Computed values

Crystal & Symmetry & Case & Functional & Remark & Result \\
\hline
Ta3Te2 & I4/mmm, #139 & ultrathin sheet, 1-layer & rev-vdW-DF2 & doubtful & work function Φ 3.7 eV \\
CaMg5Sc4 & P4/mmm, #123 & neutral magnesium vacancy (V_Mg) (site 3 of 3), 40-site supercell & r²SCAN+D3(BJ)-ATM & - & average DOS within approximately ±0.4 eV of the Fermi level 1.016 states/eV per atom \\
Sc6ZrS8 & Fm-3m, #225 & neutral scandium vacancy (V_Sc), relative to the pure elements, supercell of 30 atoms & r²SCAN & - & E_f 1.7 eV \\
Zr8CN2 & C2/m, #12 & (010) surface plane, 7.7 Å slab & r²SCAN & - & E_surf 1.9 J/m^2 \\
ScPt5P & P4/mmm, #123 & neutral phosphorus vacancy (V_P), 28-site supercell & r²SCAN-L & - & average DOS within approximately ±0.4 eV of the Fermi level 0.475 states/eV per atom \\
HfMnPd6 & P4/mmm & Li substituting for Pd (next to 4 Hf and 8 Pd), 1 in 24 & r²SCAN & - & lattice constant a 3.964 angstrom; c-axis lattice parameter 7.807 angstrom; average distance from the dopant site to its 12 nearest neighbors 2.772 angstrom; relative change in volume per atom -0.213 % \\
BaIr & R-3m, #166 & - & GGA-PBEsol & - & ΔE_f -0.2 eV/atom \\
Au4Ag3Sn2 & C2/m, #12 & - & HSE & - & calculated energy band gap 0.0 eV \\